Computed values

NiSi₂ (11-20) surface (P-3m1), 4.3 Å thick film by DFT (PBEsol) -> E_surf 1.27 J m⁻²
ZB InP (110) surface, 12.6 Å thick film by DFT (r2SCAN) (remark: doubtful: it includes the strain energy of another functional's geometry) -> E_surf 0.72 J m⁻² [measured: surface energy = 0.86 J/m² ((110) face, fracture surface energy)]
NiPtGeSi (010) surface (Pmc2₁), 17.7 Å thick film by DFT (PBE) (remark: doubtful: it includes the strain energy of another functional's geometry) -> E_surf 1.71 J m⁻²
NbAs (100) surface (I4₁md), 6.9 Å thick film by MACE-MPA-0 (machine-learned potential) -> E_surf 2.04 J m⁻²
FeSe2 (Pa-3), (001) surface, 8.6 Å film by DFT (r2SCAN) (remark: doubtful: it includes the strain energy of another functional's geometry) -> E_surf 0.96 J m⁻²
NbTaHfC₃ (010) surface (Imm2), 11.2 Å thick film by DFT (r2SCAN) -> E_surf 1.74 J m⁻²
PdTe2 (P-3m1), (10-10) surface, 14.2 Å film by RPBE (remark: doubtful: it includes the strain energy of another functional's geometry) -> E_surf 0.15 J m⁻²
Sc3In2N5 (C2/m), (100) surface, 9.2 Å film by DFT-LDA (remark: doubtful: it includes the strain energy of another functional's geometry) -> E_surf 2.58 J m⁻²